compound, case, method, remark, quadrupole coupling C_Q of ⁷¹Ga [MHz]
glassy InGaZnO₄, "Ga atom (bonded to 4 O; 3.91 Å from the defect) at interstitial H (charge +1; as a hydroxyl; nearest metals Zn at 2.2 Å, In at 2.6 Å, Ga at 2.7 Å, In at 2.8 Å and Ga at 2.9 Å)", HSE06 on r2SCAN geometries, such values missed their lab check; a learned potential made the glass, -8.8